{"compound": "rhombohedral CaAl2O(BO3)2", "space_group": "R-3c", "system": "(01-18) facet, O-terminated, with Al, O and O beneath, from the bulk band edges", "method": "r²SCAN", "ionisation energy [eV]": 7.7}
{"compound": "monoclinic magnesium tungstate", "space_group": "P2/c", "system": "(001) facet, O-terminated, with O and MgW beneath, from the bulk band edges", "method": "HSE06", "ionisation energy [eV]": 8.7}
{"compound": "luzonite-type In3GaAs4", "space_group": "P-43m", "system": "(210) facet, As-terminated, with 2 In beneath, from the bulk band edges", "method": "r2SCAN+rVV10", "ionisation energy [eV]": 4.8}
{"compound": "cubic barium zinc tungstate", "space_group": "Fm-3m", "system": "(100) facet, terminated by half a plane of Ba, with O beneath, from the bulk band edges", "method": "HSE06", "ionisation energy [eV]": 4.7}
{"compound": "orthorhombic InMoO4", "space_group": "Cmmm", "system": "(111) facet, O-terminated, with O and InMo beneath, from the bulk band edges", "method": "r2SCAN+U", "ionisation energy [eV]": 6.0}
{"compound": "trigonal CaMg2As2", "space_group": "P-3m1", "system": "(0001) facet, Mg-terminated, with As beneath, from the bulk band edges", "method": "r²SCAN", "ionisation energy [eV]": 3.8}
{"compound": "tetragonal Ba2CuWO6", "space_group": "I4/mmm", "system": "(112) facet, terminated by half a plane of O, with O beneath, from the bulk band edges", "method": "r²SCAN", "ionisation energy [eV]": 6.0}
{"compound": "orthorhombic Mg2AsN3", "space_group": "Cmc21", "system": "(110) facet, N-terminated, with MgAsN beneath, from the bulk band edges", "method": "r²SCAN", "ionisation energy [eV]": 5.9}
{"compound": "orthorhombic silver metagermanate", "space_group": "P212121", "system": "(011) facet, terminated by half a plane of Ag, with Ag beneath, from the bulk band edges", "method": "HSE06", "ionisation energy [eV]": 6.2}
{"compound": "rhombohedral MgZnSe2", "space_group": "R3m", "system": "(11-20) facet, MgZnSe2-terminated, with MgZnSe2 beneath, from the bulk band edges", "method": "r2SCAN+rVV10", "ionisation energy [eV]": 6.2}
{"compound": "triclinic FeMo3S4", "space_group": "P-1", "system": "(001) facet, Fe-terminated, with S beneath, from the bulk band edges", "method": "r²SCAN", "ionisation energy [eV]": 5.2}
{"compound": "tetragonal sodium tetraphenylborate", "space_group": "I-42m", "system": "(110) facet, H-terminated, with C beneath, from the bulk band edges", "method": "HSE06", "ionisation energy [eV]": 5.9}
{"compound": "orthorhombic Nd3TaO7", "space_group": "C2221", "system": "(001) facet, Nd2O3-terminated, with O beneath, from the bulk band edges", "method": "HSE06", "remark": "4f levels left out", "ionisation energy [eV]": 5.1}
{"compound": "rhombohedral Bi2NiGaO6", "space_group": "R3", "system": "(0001) facet, Ni-terminated, with 3 O beneath, from the bulk band edges", "method": "HSE06", "ionisation energy [eV]": 5.0}
{"compound": "MnC2O4·2H2O", "space_group": "C2/c", "system": "(20-1) surface, ending in MnC2O4 over 2 H, from the bulk band edges", "method": "HSE06", "ionisation energy [eV]": 6.3}
{"compound": "tetragonal Hg3CdS4", "space_group": "I-42m", "system": "(110) facet, Hg2S2-terminated, with HgCdS2 beneath, from the bulk band edges", "method": "r2SCAN+rVV10", "ionisation energy [eV]": 6.0}
{"compound": "tetragonal K3O(NO2)", "space_group": "I4cm", "system": "(110) facet, K-terminated, with K2O2 beneath, from the bulk band edges", "method": "r²SCAN", "ionisation energy [eV]": 2.4}
{"compound": "Gd5Y3O12", "space_group": "I212121", "system": "(101) surface, ending in GdO2 over O, from the bulk band edges", "method": "HSE06", "ionisation energy [eV]": 5.8}
{"compound": "Zn4MnTe5", "space_group": "Cm", "system": "(11-4) surface, ending in Zn4MnTe5 over Zn4MnTe5, from the bulk band edges", "method": "r2SCAN+rVV10", "ionisation energy [eV]": 5.5}
{"compound": "Ca2NiWO6", "space_group": "P21/c", "system": "(001) surface, ending in 2 O over NiW, from the bulk band edges", "method": "HSE06", "ionisation energy [eV]": 7.3}
{"compound": "orthorhombic CaMgGe", "space_group": "Pnma", "system": "(001) facet, Ca-terminated, with Ge beneath, from the bulk band edges", "method": "r²SCAN", "ionisation energy [eV]": 2.4}
{"compound": "triclinic RbMnCl3·2H2O", "space_group": "P-1", "system": "(021) facet, ClH-terminated, with RbMnClH2O2 beneath, from the bulk band edges", "method": "HSE06", "ionisation energy [eV]": 6.8}
{"compound": "hexagonal Ba3CoSb2O9", "space_group": "P63/mmc", "system": "(10-10) facet, terminated by half a plane of Ba2Co2, with O beneath, from the bulk band edges", "method": "HSE06", "ionisation energy [eV]": 4.9}
{"compound": "orthorhombic Cd4OS3", "space_group": "Pmn21", "system": "(100) facet, Cd-terminated, with 2 S beneath, from the bulk band edges", "method": "r²SCAN", "ionisation energy [eV]": 6.5}
{"compound": "triclinic sodium dipotassium citrate", "space_group": "P-1", "system": "(001) facet, H-terminated, with O beneath, from the bulk band edges", "method": "HSE06", "ionisation energy [eV]": 6.2}
{"compound": "Ca4GeSi", "space_group": "R-3m", "system": "(0001) surface, ending in Ca over Ge, from the bulk band edges", "method": "r²SCAN", "ionisation energy [eV]": 3.0}
{"compound": "VO(AsO4)", "space_group": "Pnma", "system": "(001) surface, ending in 2 O (out of VO2) over V (out of VO2), O, As, 4 O, As, O, VO2 and VO2, from the bulk band edges", "method": "r²SCAN", "ionisation energy [eV]": 8.0}
{"compound": "tetragonal Pb9O4Br10", "space_group": "P4/n", "system": "(110) facet, terminated by half a plane of PbBr, with Br beneath, from the bulk band edges", "method": "HSE06", "ionisation energy [eV]": 7.1}
{"compound": "tetragonal Sr2Fe2OSe2F2", "space_group": "I4/mmm", "system": "(103) facet, FeO-terminated, with Se beneath, from the bulk band edges", "method": "r²SCAN", "ionisation energy [eV]": 4.2}
{"compound": "monoclinic Cu2Al2Te3S", "space_group": "C2", "system": "(110) facet, S-terminated, with Al beneath, from the bulk band edges", "method": "HSE06", "ionisation energy [eV]": 5.6}
{"compound": "Mn3Nb6O11", "space_group": "P-3m1", "system": "(10-10) surface, ending in half a plane of O over MnO, from the bulk band edges", "method": "r2SCAN+U", "ionisation energy [eV]": 4.1}
{"compound": "orthorhombic InGaS3", "space_group": "Cmc21", "system": "(010) facet, S-terminated, with S and Ga beneath, from the bulk band edges", "method": "HSE06", "ionisation energy [eV]": 7.3}